LaMgInSn [Pmmm] by r2SCAN meta-GGA => mean Bader charge (La) 1.16 e, mean Bader charge (Mg) 1.18 e, mean Bader charge (In) -0.99 e, mean Bader charge (Sn) -1.35 e
Y6CdSi2S14 [P3, trigonal] by r2SCAN meta-GGA => mean Bader charge (Y) 2.06 e, mean Bader charge (Cd) 0.91 e, mean Bader charge (Si) 2.71 e, mean Bader charge (S) -1.34 e
ZrCoAl4 [Pmma, orthorhombic] by r2SCAN meta-GGA => mean Bader charge (Zr) 1.23 e, mean Bader charge (Co) -4.58 e, mean Bader charge (Al) 0.84 e
ScNb2C3 [Pnma, orthorhombic] by r2SCAN meta-GGA => mean Bader charge (Sc) 1.70 e, mean Bader charge (Nb) 1.90 e, mean Bader charge (C) -1.83 e